DFT results

r2SCAN run on Ba2CdZnO2Se2 (P3m1) finished: effective hole mass parallel to the ab plane = 0.79 m_e, hole eff. mass (c direction) = 12 m_e
r²SCAN+U run on PuMn2Na3O6 (C2/m, no. 12) finished: effective mass of holes at 2° to the a-axis = 5.7 m_e, hole effective mass along [010] = 6.8 m_e, mh at 2° to the (001) plane normal = 46 m_e
r²SCAN+rVV10 run on C6H14N8O4 (P2_1/c, no. 14) finished: hole eff. mass (c direction) = 3.2 m_e, hole effective mass along [010] = 3.4 m_e
r²SCAN+rVV10 run on ErDyGeCl2 (P3m1, no. 156) finished: effective hole mass parallel to the ab plane = 0.65 m_e, hole eff. mass (c direction) = 17 m_e